Computed values

| Crystal | Space group | Case | Method | Remark | Result |
|---|---|---|---|---|---|
| hexagonal IrMg3 | P63/mmc, no. 194 | r2SCAN structure | LAK + Boltzmann transport with a constant mean free path | the same calculation in r2SCAN missed its lab check | weak-field ordinary Hall coefficient at 295 K with the magnetic field along the a axis 1.12 ×10⁻¹⁰ m³/C; low-field ordinary Hall coefficient R_H at 295 K for B ∥ c 1.38 ×10⁻¹⁰ m³/C; ordinary Hall coefficient R_0 in the weak-field limit at 295 K, averaged over directions (negative for electron-like carriers) 1.20 ×10⁻¹⁰ m³/C |
| tetragonal Ni4ZrP2 | P42/mnm, no. 136 | r2SCAN structure | HSE06 + Boltzmann transport with a constant relaxation time | the same calculation in r2SCAN missed its lab check on Hall coefficients for a constant mean free path | weak-field ordinary Hall coefficient at 295 K with the magnetic field along the a axis 1.36 ×10⁻¹⁰ m³/C; low-field ordinary Hall coefficient R_H at 295 K for B ∥ c 2.65 ×10⁻¹⁰ m³/C; ordinary Hall coefficient R_0 in the weak-field limit at 295 K, averaged over directions (negative for electron-like carriers) 1.79 ×10⁻¹⁰ m³/C |
| LuNi | Pnma | r2SCAN structure, axes b < c < a | LAK + Boltzmann transport with a constant mean free path | the same calculation in r2SCAN missed its lab check; a component's sign depends on the scattering that is assumed; so anisotropic that a polycrystal's value can lie far from the mean | weak-field ordinary Hall coefficient at 295 K with the magnetic field along the a axis 0.077 ×10⁻¹⁰ m³/C; ordinary Hall coefficient R_0 at 295 K in a weak field parallel to b (negative for electron-like carriers) 0.312 ×10⁻¹⁰ m³/C; low-field ordinary Hall coefficient R_H at 295 K for B ∥ c 1.40 ×10⁻¹⁰ m³/C; ordinary Hall coefficient R_0 in the weak-field limit at 295 K, averaged over directions (negative for electron-like carriers) 0.595 ×10⁻¹⁰ m³/C |
| hexagonal Ni2SbTe2 | P63/mmc, no. 194 | r2SCAN structure | LAK + Boltzmann transport with a constant relaxation time | the same calculation in r2SCAN missed its lab check on Hall coefficients for a constant mean free path; without dispersion, so weakly bound layers or chains may lie too far apart; a component's sign depends on the scattering that is assumed; so anisotropic that a polycrystal's value can lie far from the mean | weak-field ordinary Hall coefficient at 295 K with the magnetic field along the a axis 6.72 ×10⁻¹⁰ m³/C; low-field ordinary Hall coefficient R_H at 295 K for B ∥ c 7.81 ×10⁻¹⁰ m³/C; ordinary Hall coefficient R_0 in the weak-field limit at 295 K, averaged over directions (negative for electron-like carriers) 7.08 ×10⁻¹⁰ m³/C |
| C15 Laves phase Pt2Ba | - | r2SCAN structure | r²SCAN + Boltzmann transport with a constant relaxation time | this method missed its lab check on Hall coefficients for a constant mean free path; the mean Hall coefficient's sign depends on the scattering that is assumed | ordinary R_H (295 K, B → 0) 2.17 ×10⁻¹⁰ m³/C |
| tetragonal Cu2SrSi2 | I4/mmm, no. 139 | r2SCAN structure | r²SCAN + Boltzmann transport with a constant relaxation time | this method missed its lab check on Hall coefficients for a constant mean free path | weak-field ordinary Hall coefficient at 295 K with the magnetic field along the a axis 0.722 ×10⁻¹⁰ m³/C; low-field ordinary Hall coefficient R_H at 295 K for B ∥ c -0.056 ×10⁻¹⁰ m³/C; ordinary Hall coefficient R_0 in the weak-field limit at 295 K, averaged over directions (negative for electron-like carriers) 0.462 ×10⁻¹⁰ m³/C |
| tetragonal Bi3PbIn4 | I4/mcm, no. 140 | r2SCAN structure | PBEsol + Boltzmann transport with a constant mean free path | the same calculation in r2SCAN missed its lab check; without dispersion, so weakly bound layers or chains may lie too far apart; so anisotropic that a polycrystal's value can lie far from the mean | weak-field ordinary Hall coefficient at 295 K with the magnetic field along the a axis 8.74 ×10⁻¹⁰ m³/C; low-field ordinary Hall coefficient R_H at 295 K for B ∥ c 3.52 ×10⁻¹⁰ m³/C; ordinary Hall coefficient R_0 in the weak-field limit at 295 K, averaged over directions (negative for electron-like carriers) 7.00 ×10⁻¹⁰ m³/C |
| cubic Cu3Pt | Pm-3m, no. 221 | r2SCAN structure | HSE06 + Boltzmann transport with a constant relaxation time | the same calculation in r2SCAN missed its lab check on Hall coefficients for a constant mean free path; the mean Hall coefficient's sign depends on the scattering that is assumed | ordinary R_H (295 K, B → 0) -0.218 ×10⁻¹⁰ m³/C |
| cubic RuLu | Pm-3m, no. 221 | r2SCAN structure | LAK + Boltzmann transport with a constant mean free path | the same calculation in r2SCAN missed its lab check | ordinary R_H (295 K, B → 0) 0.992 ×10⁻¹⁰ m³/C |
| D019 Ni3Zr | P63/mmc, no. 194 | r2SCAN structure | r²SCAN with spin–orbit coupling + Boltzmann transport with a constant relaxation time | the same calculation in r2SCAN missed its lab check on Hall coefficients for a constant mean free path; a component's sign depends on the scattering that is assumed; so anisotropic that a polycrystal's value can lie far from the mean | weak-field ordinary Hall coefficient at 295 K with the magnetic field along the a axis 15.8 ×10⁻¹⁰ m³/C; low-field ordinary Hall coefficient R_H at 295 K for B ∥ c 51.5 ×10⁻¹⁰ m³/C; ordinary Hall coefficient R_0 in the weak-field limit at 295 K, averaged over directions (negative for electron-like carriers) 27.7 ×10⁻¹⁰ m³/C |
| hexagonal InPt2Y | P63/mmc, no. 194 | r2SCAN structure | r²SCAN with spin–orbit coupling + Boltzmann transport with a constant mean free path | the same calculation in r2SCAN missed its lab check; the mean Hall coefficient's sign depends on the scattering that is assumed | weak-field ordinary Hall coefficient at 295 K with the magnetic field along the a axis -2.30 ×10⁻¹⁰ m³/C; low-field ordinary Hall coefficient R_H at 295 K for B ∥ c 0.281 ×10⁻¹⁰ m³/C; ordinary Hall coefficient R_0 in the weak-field limit at 295 K, averaged over directions (negative for electron-like carriers) -1.44 ×10⁻¹⁰ m³/C |
| monoclinic Bi2Pd5 | C2/m, no. 12 | r2SCAN structure, axes b < c < a | HSE06 + Boltzmann transport with a constant relaxation time | the same calculation in r2SCAN missed its lab check on Hall coefficients for a constant mean free path | ordinary Hall coefficient R_0 in the weak-field limit at 295 K, averaged over directions (negative for electron-like carriers) 0.444 ×10⁻¹⁰ m³/C |
| orthorhombic NiW3B3 | Cmcm, no. 63 | r2SCAN structure, axes a < b < c | r²SCAN with spin–orbit coupling + Boltzmann transport with a constant relaxation time | the same calculation in r2SCAN missed its lab check on Hall coefficients for a constant mean free path | weak-field ordinary Hall coefficient at 295 K with the magnetic field along the a axis -3.57 ×10⁻¹⁰ m³/C; ordinary Hall coefficient R_0 at 295 K in a weak field parallel to b (negative for electron-like carriers) -1.33 ×10⁻¹⁰ m³/C; low-field ordinary Hall coefficient R_H at 295 K for B ∥ c -4.45 ×10⁻¹⁰ m³/C; ordinary Hall coefficient R_0 in the weak-field limit at 295 K, averaged over directions (negative for electron-like carriers) -3.12 ×10⁻¹⁰ m³/C |
| hexagonal Ti2CS | P63/mmc, no. 194 | r2SCAN structure | r²SCAN + Boltzmann transport with a constant relaxation time | this method missed its lab check on Hall coefficients for a constant mean free path | weak-field ordinary Hall coefficient at 295 K with the magnetic field along the a axis -18.7 ×10⁻¹⁰ m³/C; low-field ordinary Hall coefficient R_H at 295 K for B ∥ c -11.0 ×10⁻¹⁰ m³/C; ordinary Hall coefficient R_0 in the weak-field limit at 295 K, averaged over directions (negative for electron-like carriers) -16.1 ×10⁻¹⁰ m³/C |
| L10 IrNb | - | r2SCAN structure | r²SCAN + Boltzmann transport with a constant mean free path | this method missed its lab check; the lattice has imaginary phonons at 295 K in one or more functionals | weak-field ordinary Hall coefficient at 295 K with the magnetic field along the a axis 0.907 ×10⁻¹⁰ m³/C; low-field ordinary Hall coefficient R_H at 295 K for B ∥ c 0.316 ×10⁻¹⁰ m³/C; ordinary Hall coefficient R_0 in the weak-field limit at 295 K, averaged over directions (negative for electron-like carriers) 0.710 ×10⁻¹⁰ m³/C |
| orthorhombic PdBaAs2 | Cmcm, no. 63 | r2SCAN structure, axes c < a < b | r²SCAN with spin–orbit coupling + Boltzmann transport with a constant mean free path | the same calculation in r2SCAN missed its lab check; may not be converged; so anisotropic that a polycrystal's value can lie far from the mean | weak-field ordinary Hall coefficient at 295 K with the magnetic field along the a axis -8.03 ×10⁻¹⁰ m³/C; ordinary Hall coefficient R_0 at 295 K in a weak field parallel to b (negative for electron-like carriers) 2.76 ×10⁻¹⁰ m³/C; low-field ordinary Hall coefficient R_H at 295 K for B ∥ c 15.3 ×10⁻¹⁰ m³/C; ordinary Hall coefficient R_0 in the weak-field limit at 295 K, averaged over directions (negative for electron-like carriers) 3.34 ×10⁻¹⁰ m³/C |
| rhombohedral Ga7Cs | R-3m, no. 166 | r2SCAN structure | LAK + Boltzmann transport with a constant mean free path | the same calculation in r2SCAN missed its lab check; a component's sign depends on the scattering that is assumed; so anisotropic that a polycrystal's value can lie far from the mean | weak-field ordinary Hall coefficient at 295 K with the magnetic field along the a axis -87.4 ×10⁻¹⁰ m³/C; low-field ordinary Hall coefficient R_H at 295 K for B ∥ c -17.9 ×10⁻¹⁰ m³/C; ordinary Hall coefficient R_0 in the weak-field limit at 295 K, averaged over directions (negative for electron-like carriers) -64.2 ×10⁻¹⁰ m³/C |
| RuAl2 | I4/mmm | r2SCAN structure | r²SCAN with spin–orbit coupling + Boltzmann transport with a constant mean free path | the same calculation in r2SCAN missed its lab check; its Fermi surface is small, so slight doping could change this greatly; it has a gap, or nearly one, in some functional, so may be no metal | weak-field ordinary Hall coefficient at 295 K with the magnetic field along the a axis 359 ×10⁻¹⁰ m³/C; low-field ordinary Hall coefficient R_H at 295 K for B ∥ c 84.8 ×10⁻¹⁰ m³/C; ordinary Hall coefficient R_0 in the weak-field limit at 295 K, averaged over directions (negative for electron-like carriers) 267 ×10⁻¹⁰ m³/C |
| cubic PtBiSe | P213, no. 198 | r2SCAN structure | LAK + Boltzmann transport with a constant mean free path | the same calculation in r2SCAN missed its lab check; the mean Hall coefficient's sign depends on the scattering that is assumed | ordinary R_H (295 K, B → 0) 2.33 ×10⁻¹⁰ m³/C |
| orthorhombic SnNiY | Pnma, no. 62 | r2SCAN structure, axes b < a < c | LAK + Boltzmann transport with a constant mean free path | the same calculation in r2SCAN missed its lab check; so anisotropic that a polycrystal's value can lie far from the mean | weak-field ordinary Hall coefficient at 295 K with the magnetic field along the a axis 5.32 ×10⁻¹⁰ m³/C; ordinary Hall coefficient R_0 at 295 K in a weak field parallel to b (negative for electron-like carriers) -0.603 ×10⁻¹⁰ m³/C; low-field ordinary Hall coefficient R_H at 295 K for B ∥ c 3.08 ×10⁻¹⁰ m³/C; ordinary Hall coefficient R_0 in the weak-field limit at 295 K, averaged over directions (negative for electron-like carriers) 2.60 ×10⁻¹⁰ m³/C |
| hexagonal Sn3GaHf5 | P63/mcm, no. 193 | r2SCAN structure | HSE06 + Boltzmann transport with a constant relaxation time | the same calculation in r2SCAN missed its lab check on Hall coefficients for a constant mean free path; so anisotropic that a polycrystal's value can lie far from the mean | weak-field ordinary Hall coefficient at 295 K with the magnetic field along the a axis -0.718 ×10⁻¹⁰ m³/C; low-field ordinary Hall coefficient R_H at 295 K for B ∥ c -4.82 ×10⁻¹⁰ m³/C; ordinary Hall coefficient R_0 in the weak-field limit at 295 K, averaged over directions (negative for electron-like carriers) -2.08 ×10⁻¹⁰ m³/C |
| tetragonal Cu2CaGe2 | I4/mmm, no. 139 | r2SCAN structure | LAK + Boltzmann transport with a constant mean free path | the same calculation in r2SCAN missed its lab check | weak-field ordinary Hall coefficient at 295 K with the magnetic field along the a axis 1.52 ×10⁻¹⁰ m³/C; low-field ordinary Hall coefficient R_H at 295 K for B ∥ c 0.105 ×10⁻¹⁰ m³/C; ordinary Hall coefficient R_0 in the weak-field limit at 295 K, averaged over directions (negative for electron-like carriers) 1.05 ×10⁻¹⁰ m³/C |
| rhombohedral Tl2Pd3S2 | R-3m, no. 166 | r2SCAN structure | r²SCAN with spin–orbit coupling + Boltzmann transport with a constant relaxation time | the same calculation in r2SCAN missed its lab check on Hall coefficients for a constant mean free path; a component's sign depends on the scattering that is assumed | weak-field ordinary Hall coefficient at 295 K with the magnetic field along the a axis -3.53 ×10⁻¹⁰ m³/C; low-field ordinary Hall coefficient R_H at 295 K for B ∥ c 0.773 ×10⁻¹⁰ m³/C; ordinary Hall coefficient R_0 in the weak-field limit at 295 K, averaged over directions (negative for electron-like carriers) -2.10 ×10⁻¹⁰ m³/C |
| orthorhombic AlPtCa | Pnma, no. 62 | r2SCAN structure, axes b < a < c | r²SCAN with spin–orbit coupling + Boltzmann transport with a constant mean free path | the same calculation in r2SCAN missed its lab check; the mean Hall coefficient's sign depends on the scattering that is assumed; so anisotropic that a polycrystal's value can lie far from the mean | weak-field ordinary Hall coefficient at 295 K with the magnetic field along the a axis 2.45 ×10⁻¹⁰ m³/C; ordinary Hall coefficient R_0 at 295 K in a weak field parallel to b (negative for electron-like carriers) -7.01 ×10⁻¹⁰ m³/C; low-field ordinary Hall coefficient R_H at 295 K for B ∥ c 2.65 ×10⁻¹⁰ m³/C; ordinary Hall coefficient R_0 in the weak-field limit at 295 K, averaged over directions (negative for electron-like carriers) -0.639 ×10⁻¹⁰ m³/C |